| compound | case | method | remark | isotropic hyperfine parameter a for ²⁷Al [MHz] | b(²⁷Al) = (A<sub>∥</sub> − A<sub>iso</sub>)/2 [MHz] |
|---|---|---|---|---|---|
| w-AlN | substitutional O impurity at the N site complexed with a substitutional Ti impurity at the Al site (O<sub>N</sub>–Ti<sub>Al</sub>), charge -1, spin 3/2, about C1 symmetry, nucleus: Al with 4 N at 1.85 to 1.90 Å, 5.23 Å from the atom with the most spin | HSE06 | the isotropic part lacks core polarization | 16.2 | 0.79 |